First-principles data

Compound  Case  Method  Remark  Sn 3d5/2 CLS relative to Sn with 4 N neighbors in gaseous Sn(N(CH3)2)4 [eV]  Initial-state part of the Sn 3d5/2 shift (relative to Sn bonded to 4 N in gaseous Sn(NMe2)4) [eV]  Final-state (screening) part of the Sn 3d5/2 shift (relative to Sn bonded to 4 N in gaseous Sn(NMe2)4) [eV]
pristine wurtzite ZnO(10-10)  Sn atom (in C6H18N3Sn; bonded to 3 N, and to 2 O of the surface) of the adsorbed product of the step Sn(NMe2)4 → Sn(NMe2)3* + NMe2*, coverage = 0.75/nm2  r2SCAN ΔSCF on r2SCAN+rVV10 geometries  not checked against measurements; the product may have lower forms  0.63  1.79  -1.16
bare Ge(100) slab with p(2×2) dimer buckling  Sn atom (in C6H18N3Sn; bonded to 3 N) of reacted Sn(NMe2)4 (split into C6H18N3Sn (on Ge) and C2H6N (on Ge)), coverage = 0.78/nm2  r2SCAN ΔSCF on r2SCAN+rVV10 geometries  not checked against measurements; other products may be lower  -0.56  0.95  -1.51